*CHCHCO → *CHCHC + *O over Ir(100) by r2SCAN+rVV10//rev-vdW-DF2 (remark: not checked against measurements) → surface reaction energy ΔE, each adsorbate in its own cell 0.05 eV